Calculated properties

theta-Al2O3, N_O-F_O complex, charge -1, spin 1/2, on the O site with 3 Al at a mean 1.83 Å and the O site with 4 Al at a mean 1.93 Å, about C1 symmetry, nucleus: O with 4 Al at 1.80 to 1.98 Å, 1.8 Å from the atom with the most spin
functional: HSE06
remark: this charge is never the stable one
isotropic hyperfine interaction with the oxygen-17 nucleus: -74.4 MHz
anisotropic ¹⁷O hyperfine coupling constant b (A∥ = a + 2b): -4.74 MHz
¹⁷O CQ: -0.39 MHz
electric field gradient asymmetry parameter: 0.80
spin density integrated over the atom's Voronoi cell: 0.045 electrons
integrated s spin density inside the atomic PAW sphere: 0.008 electrons

initially bare cubic TaN(100), then modified (added Cl: 1.3 per nm²), recoil ejection of Cl from the surface, outward normal impulse on an outermost chlorine atom bound to 1 surface tantalum atom, 0.77 nm² simulation cell at 0 K
functional: r2SCAN molecular dynamics
remark: not checked against measurements; the fragment may still share charge with the slab where its flight was stopped
estimated final outward KE of ejected Cl following a recoil of 4.672 eV: 0.12 eV

As2Se3 in No. 12, Si_i
functional: G₀W₀@r2SCAN + r2SCAN+rVV10 relaxation energies
remark: a lower state may be missing; not converged with the cell's size; not checked against measurements
ε(2+/0) − Ev: 0.71 eV

the reaction Si2H6* → 2 SiH3* on Si-terminated tetragonal MoSi2(112) precovered with 19.4 Mo per nm², 1.24 nm² cell
functional: harmonic transition-state theory on rev-vdW-DF2
remark: this method missed its lab check on clean surfaces' barriers; the surface itself rearranges; the layer rearranges into a lower form than its reference; an adsorbed state may be short-lived; it may split as it lands; the path may rise further; only an estimate, as no saddle converged; further bonds break past the saddle
log10 kf(200 °C) in s⁻¹: 9.5
log10 kf(300 °C) in s⁻¹: 9.8
log10 kf(400 °C) in s⁻¹: 10.0

C dangling bond (backed by three C, a C on a Si site of the top layer) with added SH near the interface of SiO2 on the polar faces of 4H-SiC (model 4), distance from interface 1 1.1 Å, within 4H-SiC, (0001) Si-face in contact with SiO2
functional: HSE06
remark: one site in one model; the passivant also bonds to other atoms; its rebonding leaves an atom further out short of a bond; its depth differs with its charge
net spin magnetic moment in charge state +2: 0.00 Bohr magnetons

amorphous InGaO_x (In/Ga = 2/1), In atom (bonded to 6 O at 2.09 to 2.42 Å), melt-quench model no. 8, without defects
functional: r2SCAN
remark: such values missed their lab check, which had only other elements; a learned potential made the glass
¹¹⁵In C_Q: -233 MHz
quadrupolar asymmetry parameter ηQ: 0.83

amorphous oxide with a metal composition of In:Ga:Zn = 2:1:3, O atom (bonded to 2 In and 2 Zn; 2.95 Å from the defect) at an O vacancy holding two H (charge 0; as two H on metals; the missing O was bonded to 1 Ga and 3 Zn; nearest metals Zn at 1.9 Å, Zn at 2.0 Å, Zn at 2.5 Å, Ga at 3.2 Å and Zn at 3.3 Å)
functional: LAK on r2SCAN geometries
remark: such values missed their lab check; a learned potential made the glass
electric quadrupole coupling constant C_Q of the O-17 nucleus: 2.14 MHz

4H-SiC in No. 186, O_i-Sc_Si complex, 4H polytype, charge +1, spin 1, on the quasi-cubic site of Si, about C1 symmetry, nucleus: Sc with 1 O at 2.03 Å and 5 C at 2.08 to 2.63 Å, part of the defect, 2.48 Å from the atom with the most spin
functional: r2SCAN on HSE06 geometries
remark: transition-metal guests' couplings missed their lab check; the ground state is unsure; the orbital term is left out, and may be large
isotropic ⁴⁵Sc hyperfine coupling constant A_iso: -0.33 MHz
axial ⁴⁵Sc HFC parameter b (A∥ = A_iso + 2b): 14.8 MHz

reaction MoO2(acac)2(g) + 3 HCOOH(g) → Mo(s) + 2 CH2CCHC(CH2)OH(g) + 3 CO2(g) + 4 H2O(g), acac: acetylacetonate
functional: CCSD(T) with measured sublimation enthalpies
298 K reaction enthalpy: 3.58 eV

Ni2Al3 in No. 164, Au diffusing by the vacancy mechanism, occupying the Ni lattice site, associated with a missing Ni atom
functional: PBEsol on r2SCAN geometries
remark: not checked against measurements; the whole cell distorts, so it may depend on the cell's size; an upper bound; activation energies built on it missed their lab check
activation energy for migration in the [001] direction: 2.73 eV
upper bound on the migration barrier for three-dimensional diffusion: 2.88 eV
highest saddle-point energy for solute jumps, relative to the most stable solute–vacancy pair: 2.47 eV

amorphous oxide with a metal composition of In:Ga:Zn = 1:3:2, O atom (bonded to 2 In, 1 Ga and 1 Zn; to 2 In and 1 Ga without the defect; 3.07 Å from the defect) at an O vacancy (charge 0; the missing O was bonded to 1 In, 1 Ga and 2 Zn; nearest metals In at 1.5 Å, Zn at 1.8 Å, Ga at 2.0 Å, Zn at 2.5 Å and Ga at 3.6 Å)
functional: HSE06 on r2SCAN geometries
remark: such values missed their lab check; a learned potential made the glass
electric quadrupole coupling constant C_Q of the O-17 nucleus: 2.68 MHz

supported In_2 cluster on bare NiAl(110), most favorable adsorption geometry found, cluster unreacted with the surface
functional: RPBE
remark: the same calculation in r2SCAN+rVV10 missed its lab check
−E_form per atom of the adsorbed cluster, relative to isolated adatoms (positive = stable): 0.01 eV
dissociation energy for loss of one atom as an isolated adatom: 0.02 eV
mean adsorption energy per atom relative to free atoms (positive = exothermic): 2.20 eV